Simulation summary

Crystal, Symmetry, System, Functional, Valence band maximum below the vacuum level [eV]
monoclinic YNbO4(100) slab, "P2_1, no. 4", 15.3 Å thick, PBE, 6.86
RbMo3Te3, P63/m, "(0001) surface, 9.1 Å film", PBEsol, 4.31
PbGeCSi, R3m, "(11-20) surface, 3.9 Å film", PBE, 4.73
OsSe2, -, "thin film exposing the (001) face, thickness of about 9 Å, with substitution of the outermost Se by Te", r²SCAN, 4.68
monoclinic NaHS(001) slab, "P2_1/m, no. 11", 11.6 Å thick, r2SCAN+D4, 5.47
beta-LiAsSe2(010) slab, -, 8.1 Å thick, r2SCAN+D3(BJ), 5.49
orthorhombic MoSSe, "Imm2, no. 44", "two-dimensional crystal, N = 2 layers", SCAN, 5.40
InAl2P3, P3m1, "(11-20) surface, 4.0 Å film", PBE, 5.85